First-principles data

1. NaLiNb2O6 (R3), neutral Na-on-Li antisite, 40-atom cell, from the pure elements: AM05 (remark: doubtful: it includes the strain energy of another functional's geometry) defect formation enthalpy ΔHf 0.6 eV
2. GeSi2 (P3m1), neutral missing Si atom (v_Si) (site 8 of 8), 48-atom supercell, Ge-rich conditions: vdW-DF-C09 (remark: doubtful: it includes the strain energy of another functional's geometry) defect formation enthalpy ΔHf 1.8 eV
3. GaIn2As2Sb (P3m1), neutral As-on-Sb antisite defect (As_Sb), 24-atom supercell, elemental reference states: LAK (remark: doubtful: it includes the strain energy of another functional's geometry) defect formation enthalpy ΔHf -0.8 eV
4. PbSn3O8 (lead tin oxide) (Cmmm), neutral missing O atom (v_O) (site 1 of 3), 24-atom supercell, elemental reference states: SevenNet-l3i5 (machine-learned potential) defect formation enthalpy ΔHf 2.3 eV
5. Ag2InGaSe4 (silver indium gallium selenide) (I-4), neutral In-on-Ag antisite defect (In_Ag) (site 2 of 2), 32-atom supercell, elemental reference states: r²SCAN (remark: doubtful: it includes the strain energy of another functional's geometry) defect formation enthalpy ΔHf 1.4 eV
6. InGaN2 (indium gallium nitride) (P3m1), neutral In-on-Ga antisite defect (In_Ga), 36-atom supercell, elemental reference states: DFT-LDA defect formation enthalpy ΔHf 1.0 eV
7. Ni8CO (P4/mmm), neutral B interstitial (B_i), 40-atom supercell, elemental reference states: r²SCAN (remark: doubtful: it includes the strain energy of another functional's geometry) defect formation enthalpy ΔHf -0.3 eV
8. Ta2BP (R-3m), neutral Ta vacancy, 28-atom cell, from the pure elements: r²SCAN defect formation enthalpy ΔHf 3.9 eV
9. NiSb2O4 (P42/mbc), neutral Ni-on-Sb antisite defect (Ni_Sb), 28-atom supercell, elemental reference states: GGA-PBE (remark: not the ground state; doubtful) defect formation enthalpy ΔHf 2.0 eV
10. In2AlAs2Sb (Imm2), neutral Al vacancy, 30-atom cell, from the pure elements: GGA-PBE defect formation enthalpy ΔHf 2.8 eV
11. PdSeS (P21/c), neutral missing Pd atom (v_Pd) (site 2 of 2), 24-atom supercell, elemental reference states: r2SCAN+rVV10 (remark: doubtful: it includes the strain energy of another functional's geometry) defect formation enthalpy ΔHf 1.6 eV
12. LuScTa2O8 (lutetium scandium tantalum oxide) (P2), neutral Lu-on-Ta antisite defect (Lu_Ta) (site 1 of 2), 24-atom supercell, elemental reference states: GGA-PBEsol defect formation enthalpy ΔHf 3.9 eV
13. Zr3HfO8 (zirconium hafnium oxide) (Amm2), neutral missing O atom (v_O) (site 2 of 6), 24-atom supercell, elemental reference states: MACE-MPA-0 (machine-learned potential) defect formation enthalpy ΔHf 5.7 eV
14. CdZnSe2 (cadmium zinc selenide) (R3m), neutral missing Se atom (v_Se) (next to 1 Cd and 3 Zn), +2% biaxial strain in the (0001) plane (cubic {111}), 28-atom supercell, referenced to the pure elements: r²SCAN (remark: doubtful: it includes the strain energy of another functional's geometry) defect formation enthalpy ΔHf 3.4 eV
15. body-centered cubic Li, neutral Li self-interstitial (Li_i), 32-atom supercell, elemental reference states: r²SCAN defect formation enthalpy ΔHf 0.6 eV
16. NbMoS4 (P-6m2), neutral Mo-on-Nb antisite, 24-atom cell, from the pure elements: PET-OMat-S (machine-learned potential) (remark: doubtful: it includes the strain energy of another functional's geometry) defect formation enthalpy ΔHf 0.2 eV